Computed values

Al2O3/Al0.25Ga0.75N(0001) interface, N dangling bond (backed by two Ga and one Al) with S in place of the N (charge 0; 0.6 Å into the Al0.25Ga0.75N from the interface at the N face (000-1) of Al0.25Ga0.75N; nearest its centre are S at 0.0 Å, Al at 2.2 Å and Ga at 2.3 Å) in a stack; PBEsol on HSE06 geometries (remark: atoms' shifts narrowly missed their lab check; one small model of the interface; the glass has partly ordered); defect-induced initial-state ΔEB(Al 2p) for one atom at a distance of 2.2 Å from the defect center: 0.14 eV; initial-state ΔBE(Ga 2p) due to the defect (avg. of 2 atoms, 2.3 Å from defect center): 0.22 eV; defect-induced initial-state ΔEB(O 1s) for one atom at a distance of 2.9 Å from the defect center: -0.20 eV; defect-induced initial-state ΔEB(O 1s) for one atom at a distance of 3.0 Å from the defect center: -0.16 eV; initial-state ΔBE(N 1s) due to the defect (avg. of 4 atoms, 3.2 Å from defect center): 0.00 eV; defect-induced initial-state ΔEB(O 1s) for one atom at a distance of 3.2 Å from the defect center: -0.10 eV
amorphous In-Ga-Zn-O (In:Ga:Zn = 1:1:4), metal with a share of the trapped electrons at interstitial H (charge -1; with two electrons trapped on metals); LAK ΔSCF on r²SCAN geometries (remark: not checked against measurements; a learned potential made the glass; without the cell's charged background, about 0.2 eV higher per unit of positive charge; some sites may ionize in a larger cell; some sites aren't minima in HSE06; some sites include a lasting rearrangement of the glass; most sites are probably less stable than at charge +1); In 3d BE shift vs. the defect-free film's In mean (average of 26 In sites): -0.47 eV; minimum In 3d core-level binding-energy shift over 26 In sites (relative to the In mean in the defect-free film): -0.84 eV; highest indium 3d binding-energy shift among the 26 sites occupied by indium, with that element's mean in the defect-free film taken as zero: 0.14 eV; In 3d BE shift vs. the defect-free film's In mean (average of the 12 sites with 3 O as bonded neighbors): -0.39 eV; In 3d BE shift vs. the defect-free film's In mean (average of the 10 sites with 4 O as bonded neighbors): -0.49 eV; In 3d BE shift vs. the defect-free film's In mean (average of the 3 sites with 5 O as bonded neighbors): -0.67 eV
interstitial H at the (-111) twin boundary in monoclinic HfO2, most stable site, charge +1, one solute atom per 1.32 nm²; r²SCAN (remark: no finite-size charge correction; the two grains differ in potential); nearest O neighbor distance of the H solute: 1.00 Å; Bader charge of the H solute: 0.62 e; Voronoi volume of the H solute: 7.7 Å3
isolated Ti adatom on the bare TaC(100) surface; RPBE (remark: the same calculation in r2SCAN+rVV10 missed its lab check on metal adatoms; functionals disagree on its spin); Ead, free-atom reference (negative for exothermic adsorption): -3.324 eV
aqueous cleavage of the Si-B bond of SiH2(OH)-BH3⁻ (a cluster model of boron-doped silicon) by HF2⁻ with NH4⁺, adduct-free direct pathway, 1 M etchant as a preformed complex, 3 added explicit waters; ωB97M-V/SMD//B3LYP-D4 (remark: this method missed its lab check); ΔGRC relative to isolated reactants (T = 25 °C): 22.9 kJ mol⁻¹; ΔG‡ of the first step (H transfer) measured from the separated reactants at 25 °C: 93.1 kJ mol⁻¹; intermediate Gibbs free energy w.r.t. reactants at infinite separation (unbroken bond, 25 °C): 39.5 kJ mol⁻¹; G(product complex) − G(separated reactants) at 25 °C: -100.2 kJ mol⁻¹
Ir(cod)Cp adsorbed on Ir(211) precovered with 7.7 O per nm², 1.82 nm² cell, cod: 1,5-cyclooctadiene; RPBE//rev-vdW-DF2 (remark: the same calculation in rev-vdW-DF2 missed its lab check on clean surfaces; it binds differently on the clean surface); shift in adsorption energy vs. the clean surface (positive if weaker): 1.16 eV
amorphous In-Ga-Zn-O (In:Ga:Zn = 5:1:6), Zn atom (bonded to 4 O; to 5 O without the defect; 2.59 Å from the defect) at an O vacancy with one H 2.6 Å away (charge -1; as H on metal; the missing O was bonded to 2 In and 2 Zn; the metals nearest to the vacant site are In at 1.6 Å, In at 1.9 Å, Zn at 2.6 Å, Zn at 2.7 Å and Zn at 2.9 Å); r²SCAN (remark: not checked against measurements; a learned potential made the glass; it may ionize in a larger cell; metals trap two of the electrons, and in HSE06 such forms are almost never as stable as charge +1; without the cell's charged background, about 0.2 eV higher per unit of positive charge; with the core hole its sign may differ); initial-state ΔBE(Zn 1s) vs. the Zn mean in the defect-free film: 0.02 eV; initial-state contribution to the Zn 1s binding energy shift, referenced to the same atom with no defect present: 0.39 eV
the reaction Ru(acac)3* → Ru(acac)2* + acac* on Ru(0001) precovered with 5.0 CH3 per nm², 1.59 nm² cell, acac: acetylacetonate; harmonic transition-state theory on RPBE//rev-vdW-DF2 (remark: the barrier may be too high, as the path starts above the reactants' lowest state; a lower path may have been missed; may be too fast, as any rise to the separated fragments isn't counted); log10 γ (reaction probability per gas-phase collision with the surface, no blocking by the layer, 300 °C): -53.5
wurtzite gallium(III) nitride (#186), B–S defect pair (BGa–SN), charge +1, atom: B with 3 N at 1.59 to 1.60 Å and 1 S at 2.08 Å, part of the defect; PBEsol ΔSCF on r²SCAN geometries (remark: such values missed their lab check, which had only other elements); B 1s BE shift referenced to the boron-on-gallium defect with charge 0: 0.45 eV
bare Si(100) in the p(2×2) buckled-dimer reconstruction, surface Si atom (bonded to 3 Si, and to Cl of the adsorbate; 0.4 Å below the adsorbate-free surface's top heavy atom) beside reacted MoO2Cl2 (split into ClMoO2 (on Si) and Cl (on Si)), surface concentration Γ = 0.85 nm⁻²; PBEsol ΔSCF on r²SCAN+rVV10 geometries (remark: its lab check passed, but had no case like this; other products may be lower); Si 2p3/2 binding energy (referenced to the vacuum level of the adsorbate-free surface, calibrated to one measured line): 105.07 eV; ΔEB(Si 2p3/2) relative to the substrate line: 0.73 eV
Au segregated at the Σ9 (221)[1-10] symmetric tilt grain boundary in bcc Mo, 0.89 nm² per solute atom; RPBE (remark: only its sign in r2SCAN was checked against measurements); solute-induced change in the work of separation per solute atom in the Rice-Wang model, lowest-energy site on either fracture surface (negative = embrittling): -1.06 eV
phosphorus on Mo sites in the tetragonal MoSi2(110) / N-terminated WC-type TaN(0001) coincidence interface, Γ = 1/0.71 atoms/nm², 4:9 interface supercell, twisted by 0.1°, TaN lattice strained 2.8% and 2.5%; r²SCAN (remark: this method missed its lab check; an idealized interface, with no sites tried inside the TaN; the host has moments that may be an artifact; the fracture surfaces are metastable); solute-induced change in the work of separation per solute atom in the Rice-Wang model, solute on the TaN side after fracture (negative = embrittling): -2.08 eV; change in Griffith work of interfacial separation due to the solute, per unit area, solute on the TaN free surface after cleavage: -0.47 J/m²
bare (0001) surface of α-Al2O3, band of the C-H stretch of CH3 bonded to N (the higher in wavenumber of 2 such; 2 modes per cell) at the reacting site after the step SiMe2(NMe2)2 → SiMe2(NMe2)* + NMe2*, slab model with a cell area of 1.4 nm²; r²SCAN+rVV10 (remark: such values missed their lab check in r2SCAN+rVV10; other bonds also changed, which the equation doesn't show; the product may have lower forms); harmonic freq. (intensity-weighted avg.): 3049 cm-1; 0→1 transition wavenumber (Morse oscillator estimate): 2920 cm-1; harmonic band position after H → D exchange: 2252 cm-1
β-Si3N4(0001) surface with 6.0 NH2/nm² and 6.0 NH/nm², reaction N-H* + [Cu(iPr-amd)]2 → N-Cu2(iPr-amd)* + HiPr-amd (first ligand exchange; iPr-amd = N,N'-diisopropylacetamidinato), computational cell spanning 1.50 nm^2; r²SCAN+rVV10; reaction-induced change in the cell's outward surface dipole, with any gaseous byproduct removed, relative to the surface before the step: -0.05 e Å
the reaction Hf(N(CH3)2)2(NH3)(Cp)* → Hf(N(CH3)2)2(NH2)(Cp)* + H* on Hf/N-terminated HfN(100); r²SCAN+rVV10//rev-vdW-DF2 (remark: this method puts whole depositions too far uphill); reaction energy E_rxn, non-interacting separate adsorbates: -1.82 eV
the product complex of the gas-phase abstraction ReCl5 + CH3 → ReCl4 + CH3Cl, quartet; PBE0-D3(BJ)//ωB97X-D3(BJ) (remark: not checked against measurements; strong spin-orbit coupling is left out); H_rel (298 K, separated reactants as zero): -145.2 kJ mol⁻¹